Relaxed structures from a DFT study of these cases:
- tetrakis(dimethylamido)hafnium adsorbed on a full inhibitor layer of aniline (bound by aniline → C6H6N* + ½ H2; 3.5 per nm²) on W(110), with half a layer of O in threefold hollows (2×1)
- the reaction Hf(NMe2)4 → C8H23HfN4* + H* (by C-H scission, on the surface's metal atoms; Hf(NMe2)4 = tetrakis(dimethylamido)hafnium) at a full inhibitor layer of aniline (bound by aniline → C6H6N* + ½ H2; 3.5 per nm²) on W(110), with half a layer of O in threefold hollows (2×1)
- the reaction Hf(NMe2)4 → Hf(NMe2)3* + NMe2* (Hf(NMe2)4 = tetrakis(dimethylamido)hafnium) at a full inhibitor layer of aniline (bound by aniline → C6H6N* + ½ H2; 3.5 per nm²) on W(110), with half a layer of O in threefold hollows (2×1)
- tetrakis(dimethylamido)hafnium adsorbed on a full inhibitor layer of aniline (bound by aniline → C6H6N* + ½ H2; 3.5 per nm²), less one molecule per cell, on W(110), with half a layer of O in threefold hollows (2×1)
- the reaction Hf(NMe2)4 → C8H23HfN4* + H* (by C-H scission, on the surface's metal atoms; Hf(NMe2)4 = tetrakis(dimethylamido)hafnium) at a full inhibitor layer of aniline (bound by aniline → C6H6N* + ½ H2; 3.5 per nm²), less one molecule per cell, on W(110), with half a layer of O in threefold hollows (2×1)
- the reaction Hf(NMe2)4 → Hf(NMe2)3* + NMe2* (Hf(NMe2)4 = tetrakis(dimethylamido)hafnium) at a full inhibitor layer of aniline (bound by aniline → C6H6N* + ½ H2; 3.5 per nm²), less one molecule per cell, on W(110), with half a layer of O in threefold hollows (2×1)
- the reaction [C6H6N]* + Hf(NMe2)4 → NMe2* + [C6H6N]Hf(NMe2)3 (Hf(NMe2)4 = tetrakis(dimethylamido)hafnium) at a full inhibitor layer of aniline (bound by aniline → C6H6N* + ½ H2; 3.5 per nm²), less one molecule per cell, on W(110), with half a layer of O in threefold hollows (2×1)

They can include metastable forms and reference structures, such as a clean host or a free molecule. Learned potentials proposed many of the starting structures, and made any amorphous part.

A slab (C38H54HfN9O12W96), relaxed in r2SCAN+rVV10 with the first 48 atoms held:
210
Lattice="13.7798 0 0 -3.9889 12.308 0 0 0 30" pbc="T T F"
W 4.714 0.513 6
W 11.604 0.513 6
W 0.363 1.538 6
W 7.253 1.538 6
W 2.901 2.564 6
W 9.791 2.564 6
W 5.439 3.59 6
W 12.329 3.59 6
W 1.088 4.615 6
W 7.978 4.615 6
W 3.626 5.641 6
W 10.516 5.641 6
W -0.725 6.667 6
W 6.165 6.667 6
W 1.813 7.692 6
W 8.703 7.692 6
W -2.538 8.718 6
W 4.351 8.718 6
W 0 9.744 6
W 6.89 9.744 6
W 2.538 10.77 6
W 9.428 10.77 6
W -1.813 11.795 6
W 5.077 11.795 6
W 0 0 8.235
W 6.89 0 8.235
W 2.538 1.026 8.235
W 9.428 1.026 8.235
W 5.077 2.051 8.235
W 11.967 2.051 8.235
W 0.725 3.077 8.235
W 7.615 3.077 8.235
W 3.264 4.103 8.235
W 10.154 4.103 8.235
W -1.088 5.128 8.235
W 5.802 5.128 8.235
W 1.45 6.154 8.235
W 8.34 6.154 8.235
W 3.989 7.18 8.235
W 10.879 7.18 8.235
W -0.363 8.205 8.235
W 6.527 8.205 8.235
W 2.176 9.231 8.235
W 9.066 9.231 8.235
W -2.176 10.257 8.235
W 4.714 10.257 8.235
W 0.363 11.282 8.235
W 7.253 11.282 8.235
W -0.735 6.665 10.444
W 4.71 0.51 10.474
W 11.601 0.516 10.475
W 0.351 1.53 10.492
W 7.243 1.531 10.497
W 2.874 2.564 10.458
W 9.771 2.575 10.465
W 5.426 3.594 10.489
W 12.317 3.602 10.497
W 1.088 4.618 10.478
W 7.979 4.619 10.473
W 3.615 5.631 10.498
W 10.517 5.647 10.503
W 6.136 6.667 10.453
W 1.81 7.693 10.493
W 8.677 7.705 10.476
W -2.551 8.731 10.45
W 4.349 8.719 10.469
W -0.008 9.734 10.478
W 6.878 9.738 10.488
W 2.516 10.767 10.456
W 9.404 10.776 10.465
W -1.828 11.8 10.495
W 5.064 11.804 10.489
W 4.94 2.177 12.619
W 11.842 2.181 12.616
W 1.327 6.283 12.638
W 8.2 6.271 12.599
W 4.588 10.377 12.614
W 6.797 0.011 12.746
W 2.541 0.999 12.682
W 9.449 1.018 12.691
W -1.063 5.14 12.705
W 5.819 5.115 12.681
W 10.899 7.142 12.675
W 6.433 8.233 12.744
W -0.462 8.26 12.653
W 2.195 9.223 12.696
W 9.067 9.214 12.67
W -2.316 10.354 12.655
W 13.681 0.021 12.76
W 0.759 3.06 12.754
W 7.666 3.069 12.756
W 3.179 4.115 12.754
W 10.062 4.131 12.79
W 4.031 7.169 12.755
W 0.392 11.257 12.751
W 7.285 11.267 12.757
O 9.298 7.5 13.846
H -1.896 8.701 13.759
O 0.97 1.33 13.907
O 7.848 1.315 13.887
O -0.908 3.418 13.886
O 5.995 3.409 13.871
O 4.237 5.433 13.9
O 11.133 5.498 13.929
O 2.357 7.51 13.889
O 0.6 9.511 13.902
O 7.504 9.525 13.902
O -1.255 11.613 13.898
O 5.611 11.609 13.88
N 1.881 3.919 14.461
N 8.796 3.869 14.525
N 5.181 8.011 14.485
N 8.405 12.105 14.477
N 1.487 12.195 14.453
H 4.833 0.668 14.624
H 11.77 0.561 14.748
H 1.27 4.702 14.711
H 8.187 4.631 14.825
H 4.542 8.751 14.778
H 7.681 7.382 15.304
H 11.16 2.885 15.38
H 3.732 10.972 15.363
H 4.319 3.73 15.587
C 5.56 7.283 15.649
H -1.179 9.455 15.622
H -2.94 12.016 15.609
C 9.035 3.044 15.659
C 2.224 3.258 15.686
C 8.771 11.443 15.696
C 1.721 11.628 15.727
H 10.494 8.622 15.775
C 10.303 2.534 15.946
H 10.68 6.851 15.885
C 6.894 6.974 15.923
H 0.201 2.663 16.057
H 6.774 10.764 16.068
C 2.916 10.996 16.076
H 6.972 3.071 16.235
C 3.537 3.248 16.161
C -3.702 11.502 16.182
H 3.539 7.087 16.293
C 1.213 2.668 16.449
C 10.759 7.795 16.434
C -0.857 8.769 16.403
H -0.205 12.268 16.432
C 7.957 2.684 16.475
C 4.569 6.847 16.529
C 7.784 10.806 16.457
H 0.178 8.825 16.734
C 0.718 11.762 16.697
N -1.653 7.92 16.937
C 10.467 1.617 16.984
C 7.215 6.184 17.023
H 1.768 6.357 16.985
H 11.451 1.204 17.184
H 0.285 5.441 17.244
H 8.253 5.927 17.204
H 10.059 7.786 17.273
C 3.825 2.668 17.392
C 3.088 10.48 17.355
C -3.396 10.953 17.425
C 8.132 1.784 17.515
C 4.898 6.075 17.635
H 4.027 9.998 17.609
C 1.511 2.083 17.672
C 8.102 10.246 17.686
C 9.386 1.227 17.761
H 4.848 2.677 17.755
C 1.182 5.837 17.753
H -2.38 11.036 17.801
C 6.222 5.72 17.877
C 0.914 11.283 17.983
H 7.277 1.475 18.107
H 9.969 4.379 18.068
H 1.746 4.962 18.097
H 0.721 1.61 18.245
C 2.817 2.086 18.153
H 12.22 3.126 18.16
C 9.403 10.323 18.18
H 4.114 5.709 18.286
H 7.33 9.742 18.258
C 2.094 10.623 18.319
H 9.516 0.495 18.549
H 6.476 5.087 18.72
H 0.14 11.44 18.727
Hf -1.17 6.858 18.811
C 10.338 4.955 18.925
N 11.791 5.043 18.932
H 9.889 5.957 18.875
N 0.812 6.724 18.852
C 12.432 3.746 19.036
H 2.651 7.747 18.96
H 3.049 1.631 19.11
H -0.267 3.859 19.125
H 9.647 9.888 19.143
H 2.25 10.253 19.326
C 1.942 7.212 19.604
H -0.431 9.374 19.574
H 9.963 4.476 19.84
H 12.07 3.203 19.92
H 2.486 6.384 20.08
H -1.903 10.15 20.173
N -1.9 8.029 20.271
C -1.215 9.309 20.341
H 1.608 7.892 20.389
H 10.368 6.913 21.193
H 10.081 8.663 21.177
C 10.853 7.887 21.277
H -0.728 9.458 21.315
H -2.509 7.972 22.289

A slab (C30H30N5O12W96), relaxed in r2SCAN+rVV10 with the first 48 atoms held:
173
Lattice="13.7798 0 0 -3.9889 12.308 0 0 0 27.5" pbc="T T F"
W 4.714 0.513 6
W 11.604 0.513 6
W 0.363 1.538 6
W 7.253 1.538 6
W 2.901 2.564 6
W 9.791 2.564 6
W 5.439 3.59 6
W 12.329 3.59 6
W 1.088 4.615 6
W 7.978 4.615 6
W 3.626 5.641 6
W 10.516 5.641 6
W -0.725 6.667 6
W 6.165 6.667 6
W 1.813 7.692 6
W 8.703 7.692 6
W -2.538 8.718 6
W 4.351 8.718 6
W 0 9.744 6
W 6.89 9.744 6
W 2.538 10.77 6
W 9.428 10.77 6
W -1.813 11.795 6
W 5.077 11.795 6
W 0 0 8.235
W 6.89 0 8.235
W 2.538 1.026 8.235
W 9.428 1.026 8.235
W 5.077 2.051 8.235
W 11.967 2.051 8.235
W 0.725 3.077 8.235
W 7.615 3.077 8.235
W 3.264 4.103 8.235
W 10.154 4.103 8.235
W -1.088 5.128 8.235
W 5.802 5.128 8.235
W 1.45 6.154 8.235
W 8.34 6.154 8.235
W 3.989 7.18 8.235
W 10.879 7.18 8.235
W -0.363 8.205 8.235
W 6.527 8.205 8.235
W 2.176 9.231 8.235
W 9.066 9.231 8.235
W -2.176 10.257 8.235
W 4.714 10.257 8.235
W 0.363 11.282 8.235
W 7.253 11.282 8.235
W -0.74 6.665 10.441
W -2.551 8.728 10.446
W 4.715 0.506 10.471
W 11.604 0.514 10.47
W 0.353 1.529 10.493
W 7.247 1.531 10.493
W 2.875 2.562 10.458
W 9.773 2.575 10.463
W 5.428 3.592 10.49
W 12.317 3.601 10.494
W 1.088 4.612 10.474
W 7.981 4.621 10.472
W 3.616 5.631 10.493
W 10.517 5.649 10.506
W 6.136 6.666 10.456
W 1.814 7.69 10.487
W 8.681 7.705 10.487
W 4.35 8.718 10.473
W -0.012 9.735 10.478
W 6.881 9.736 10.493
W 2.515 10.766 10.46
W 9.406 10.772 10.464
W -1.828 11.798 10.493
W 5.062 11.803 10.492
W 4.957 2.16 12.612
W 11.853 2.166 12.61
W 1.339 6.264 12.623
W 8.206 6.258 12.609
W -0.468 8.263 12.632
W -2.283 10.321 12.643
W 4.596 10.364 12.619
W 2.557 1.001 12.684
W 9.456 1.017 12.687
W -1.056 5.142 12.698
W 5.825 5.11 12.685
W 10.926 7.163 12.695
W 2.204 9.211 12.695
W 9.094 9.212 12.69
W 7.299 11.268 12.749
W 6.798 0.01 12.762
W 13.686 0.008 12.757
W 0.764 3.065 12.753
W 7.677 3.074 12.756
W 3.173 4.11 12.755
W 10.074 4.122 12.793
W 4.034 7.163 12.756
W 6.437 8.217 12.76
W 0.41 11.267 12.757
O 9.294 7.499 13.841
O 0.969 1.318 13.884
O 7.858 1.323 13.886
O -0.905 3.427 13.874
O 6.001 3.405 13.86
O 4.235 5.42 13.889
O 11.123 5.514 13.9
O 2.345 7.51 13.869
O 0.551 9.482 13.859
O 7.5 9.523 13.889
O -1.267 11.609 13.866
O 5.631 11.62 13.864
N 1.913 3.856 14.486
N 8.809 3.865 14.512
N 5.169 7.976 14.486
N 1.539 12.061 14.489
N 8.428 12.075 14.484
H 4.938 0.518 14.825
H 11.815 0.531 14.799
H 1.331 4.628 14.811
H 8.226 4.638 14.839
H 4.573 8.738 14.814
H 11.242 3.081 15.392
H 4.384 3.27 15.389
H 7.653 7.412 15.392
H -2.905 11.379 15.398
H 4.019 11.527 15.402
C 2.26 3.061 15.628
C 5.526 7.198 15.637
C 1.897 11.275 15.634
C 8.741 11.289 15.641
C 9.107 3.058 15.654
C 3.59 2.782 15.938
C 10.413 2.671 15.957
C 6.859 6.936 15.952
C 3.233 11.033 15.957
C 10.055 10.958 15.965
H 0.211 2.747 16.174
H 7.047 2.942 16.23
H 3.479 6.892 16.192
H -0.146 10.929 16.173
H 6.678 11.091 16.183
C 1.245 2.53 16.426
C 4.513 6.682 16.446
C 0.888 10.735 16.434
C 7.696 10.831 16.449
C 8.058 2.633 16.474
C 10.655 1.817 17.032
C 3.897 1.923 16.993
C 7.17 6.119 17.037
C 3.552 10.213 17.037
C 10.315 10.133 17.058
H 4.936 1.707 17.221
H 11.674 1.519 17.26
H 8.211 5.925 17.277
H -2.438 9.875 17.294
H 4.594 10.028 17.278
C 1.557 1.685 17.482
C 8.308 1.788 17.544
C 4.83 5.874 17.529
C 1.214 9.929 17.514
C 7.964 10.018 17.539
C 2.883 1.361 17.757
C 9.605 1.359 17.817
C 6.159 5.574 17.818
C 2.546 9.648 17.81
C 9.275 9.652 17.84
H 0.759 1.252 18.075
H 4.034 5.455 18.134
H 0.423 9.499 18.119
H 7.145 9.641 18.142
H 7.483 1.441 18.156
H 3.122 0.683 18.567
H 9.794 0.681 18.641
H 2.797 9.003 18.644
H 6.405 4.931 18.655
H 9.477 9 18.681

A slab (C26H30N5O12W96), relaxed in r2SCAN+rVV10 with the first 48 atoms held:
169
Lattice="13.7798 0 0 -3.9889 12.308 0 0 0 30" pbc="T T F"
W 4.714 0.513 6
W 11.604 0.513 6
W 0.363 1.538 6
W 7.253 1.538 6
W 2.901 2.564 6
W 9.791 2.564 6
W 5.439 3.59 6
W 12.329 3.59 6
W 1.088 4.615 6
W 7.978 4.615 6
W 3.626 5.641 6
W 10.516 5.641 6
W -0.725 6.667 6
W 6.165 6.667 6
W 1.813 7.692 6
W 8.703 7.692 6
W -2.538 8.718 6
W 4.351 8.718 6
W 0 9.744 6
W 6.89 9.744 6
W 2.538 10.77 6
W 9.428 10.77 6
W -1.813 11.795 6
W 5.077 11.795 6
W 0 0 8.235
W 6.89 0 8.235
W 2.538 1.026 8.235
W 9.428 1.026 8.235
W 5.077 2.051 8.235
W 11.967 2.051 8.235
W 0.725 3.077 8.235
W 7.615 3.077 8.235
W 3.264 4.103 8.235
W 10.154 4.103 8.235
W -1.088 5.128 8.235
W 5.802 5.128 8.235
W 1.45 6.154 8.235
W 8.34 6.154 8.235
W 3.989 7.18 8.235
W 10.879 7.18 8.235
W -0.363 8.205 8.235
W 6.527 8.205 8.235
W 2.176 9.231 8.235
W 9.066 9.231 8.235
W -2.176 10.257 8.235
W 4.714 10.257 8.235
W 0.363 11.282 8.235
W 7.253 11.282 8.235
W 2.883 2.561 10.436
W -2.553 8.725 10.439
W 4.715 0.506 10.468
W 11.602 0.512 10.466
W 0.36 1.54 10.496
W 7.245 1.536 10.493
W 9.767 2.573 10.463
W 5.441 3.588 10.486
W 12.304 3.599 10.483
W 1.064 4.626 10.467
W 7.98 4.621 10.475
W 3.598 5.639 10.483
W 10.524 5.643 10.513
W -0.724 6.656 10.472
W 6.135 6.661 10.46
W 1.82 7.693 10.501
W 8.683 7.705 10.488
W 4.35 8.713 10.471
W -0.011 9.74 10.469
W 6.883 9.737 10.491
W 2.516 10.773 10.455
W 9.412 10.778 10.47
W -1.827 11.804 10.497
W 5.066 11.8 10.491
W 4.964 2.158 12.62
W 11.84 2.15 12.586
W 3.155 4.147 12.617
W 8.203 6.25 12.615
W -0.482 8.291 12.596
W -2.269 10.314 12.642
W 4.6 10.364 12.614
W 6.806 0.009 12.747
W 2.572 1.018 12.693
W 9.456 1.01 12.685
W 0.751 3.021 12.675
W 5.823 5.098 12.696
W 10.92 7.157 12.688
W 2.207 9.194 12.687
W 9.099 9.211 12.686
W 13.688 0.008 12.784
W 7.675 3.077 12.762
W 10.086 4.133 12.8
W -1.024 5.137 12.801
W 1.368 6.179 12.787
W 4.022 7.165 12.763
W 6.433 8.207 12.754
W 0.411 11.279 12.752
W 7.313 11.274 12.758
O 9.29 7.499 13.835
O 0.57 9.502 13.837
O 7.863 1.322 13.885
O 0.984 1.388 13.897
O -0.872 3.313 13.863
O 5.973 3.394 13.867
O 4.172 5.366 13.862
O 11.098 5.527 13.93
O 2.381 7.56 13.926
O 7.496 9.512 13.877
O -1.271 11.613 13.871
O 5.64 11.609 13.865
N 8.805 3.86 14.512
N 0.187 5.814 14.545
N 5.182 7.942 14.483
N 1.561 12.038 14.482
N 8.464 12.024 14.521
H 4.984 0.512 14.816
H 8.218 4.626 14.849
H -0.999 7.579 14.793
H 4.592 8.706 14.82
H 11.888 0.495 14.862
H 1.273 4.029 15.035
H -2.914 11.088 15.328
H 11.267 3.182 15.39
C -0.355 6.898 15.372
H 7.661 7.326 15.373
H 4.027 11.413 15.376
C 0.776 4.87 15.518
C 9.135 3.054 15.65
C 5.532 7.153 15.628
C 1.9 11.236 15.622
C 8.743 11.182 15.641
H 0.453 7.492 15.812
C 6.861 6.862 15.935
C 10.028 10.71 15.901
C 3.227 10.943 15.934
C 10.458 2.735 15.955
H 1.526 5.395 16.12
H 7.081 2.805 16.202
H -0.003 4.474 16.178
H -0.995 6.489 16.161
H 3.487 6.907 16.202
H -0.151 10.967 16.18
H 6.691 11.156 16.259
C 4.514 6.665 16.449
C 0.879 10.734 16.43
C 8.106 2.557 16.452
C 7.689 10.789 16.473
C 10.245 9.806 16.938
C 10.743 1.886 17.023
C 7.162 6.039 17.019
C 3.524 10.104 17.006
H -2.53 9.438 17.119
H 8.199 5.819 17.248
H 4.56 9.878 17.236
H 11.776 1.643 17.252
C 8.398 1.717 17.517
C 4.822 5.854 17.531
C 1.182 9.912 17.506
C 7.915 9.901 17.511
C 9.192 9.389 17.739
C 9.716 1.363 17.796
C 6.145 5.52 17.809
C 2.504 9.574 17.786
H 7.589 1.313 18.115
H 0.38 9.52 18.122
H 7.087 9.579 18.133
H 4.022 5.465 18.151
H 9.358 8.678 18.539
H 9.939 0.691 18.617
H 6.382 4.87 18.643
H 2.738 8.916 18.614
